PBEsol gives Ti2PdZn(100) surface [I4/mmm] (3.8 Å film) a surface energy of 1.8 J/m².

HSE06 predicts that Cd6SSe4Te(100) surface [C2] (12.9 Å film) has a surface energy of 0.3 J/m².

PBEsol predicts that the (001) surface of TlTaSe3 [Pnma] (22.1 Å film) has a surface energy of 0.1 J/m².

r2SCAN+D3(BJ)-ATM gives Ti2Al(10-10) surface [P-62m] (8.7 Å film) a surface energy of 2.1 J/m².

HSE06 predicts that the (010) surface of Mg3Se2Te [Cc] (13.0 Å film) has a surface energy of 0.4 J/m².

OFR2 gives Pd4Cu3In2(001) surface [C2/m] (15.9 Å film) (remark: doubtful: it includes the strain energy of another functional's geometry) a surface energy of 1.5 J/m².

PBEsol gives Pt5Au4(100) surface [I4/mmm] (8.5 Å film) a surface energy of 1.9 J/m².

PBEsol gives Ag2CdGeSe2Te2(110) surface [Fmm2] (6.1 Å film) a surface energy of 0.5 J/m².

PBEsol predicts that BaAg3Sn(100) surface [I4mm] (7.4 Å film) has a surface energy of 0.8 J/m².

PBEsol gives CuPS(010) surface [Pnma] (3.5 Å film) a surface energy of 0.5 J/m².

r2SCAN+D3(BJ) gives PtAs(10-10) surface [P63/mmc] (13.4 Å film) (remark: doubtful: it includes the strain energy of another functional's geometry) a surface energy of 0.9 J/m².

MACE-MPA-0 (machine-learned potential) gives Pb3Zn2S5(010) surface [C2/m] (6.1 Å film) a surface energy of 0.3 J/m².

SevenNet-0 (machine-learned potential) predicts that Ba2IrO4(100) surface [I4/mmm] (8.0 Å film) has a surface energy of 0.6 J/m².

PBEsol predicts that CrIr3(311) surface [Pm-3m] (6.8 Å film) has a surface energy of 3.5 J/m².

LDA predicts that Hg4ZnSe2Te3(11-20) surface [R3m] (8.9 Å film) (remark: doubtful: it includes the strain energy of another functional's geometry) has a surface energy of 0.2 J/m².

r²SCAN gives BaInP(110) surface [P4/nmm] (9.6 Å film) a surface energy of 0.3 J/m².

SevenNet-l3i5 (machine-learned potential) gives the (110) surface of Zr8N3O2 [C2/m] (11.0 Å film) a surface energy of 0.6 J/m².

PET-MAD-S 1.6 (machine-learned potential) gives Y5TiN6(010) surface [C2/m] (5.0 Å film) a surface energy of 2.4 J/m².

PET-MAD-S 1.6 (machine-learned potential) predicts that CuZn8(110) surface [I4/mmm] (11.4 Å film) has a surface energy of 1.1 J/m².

PBEsol predicts that K2Ni3S4(010) surface [Fddd] (9.9 Å film) has a surface energy of 0.9 J/m².

PBEsol predicts that Pt5Cu(010) surface [Cmmm] (11.6 Å film) has a surface energy of 2.1 J/m².

GAM predicts that YbZnPb(10-10) surface [P63mc] (16.3 Å film) (remark: doubtful: it includes the strain energy of another functional's geometry) has a surface energy of 0.6 J/m².

r²SCAN predicts that Au2Al(001) surface [I41/amd] (17.1 Å film) (remark: doubtful) has a surface energy of 0.6 J/m².

mBEEF gives the (10-11) surface of Y2Pd6B [R-3m] (9.7 Å film) (remark: doubtful: it includes the strain energy of another functional's geometry) a surface energy of 1.1 J/m².

PET-MAD-S 1.6 (machine-learned potential) predicts that ThPt2B2C(100) surface [I4/mmm] (7.6 Å film) has a surface energy of 2.0 J/m².

r2SCAN+rVV10+SOC predicts that InSbSe2(11-20) surface [R-3m] (10.4 Å film) (remark: doubtful: it includes the strain energy of another functional's geometry) has a surface energy of 0.5 J/m².

EAM (force field) gives Ti3TaCoAl5(110) surface [P4mm] (4.0 Å film) a surface energy of 1.3 J/m².

PBEsol gives Ti3MoRh2(110) surface [P4/mmm] (6.6 Å film) a surface energy of 2.4 J/m².

HSE06 predicts that Ti8Nb(001) surface [I4/mmm] (6.0 Å film) (remark: doubtful: it includes the strain energy of another functional's geometry) has a surface energy of 1.8 J/m².

PBEsol predicts that SrIn2SnO6(11-20) surface [R-3] (11.1 Å film) has a surface energy of 1.0 J/m².

LDA gives Bi5Se8(001) surface [F-43m] (17.9 Å film) a surface energy of 0.2 J/m².

PET-OMat-S (machine-learned potential) gives the (100) surface of Y2Pd2In [P4/mbm] (11.5 Å film) a surface energy of 1.2 J/m².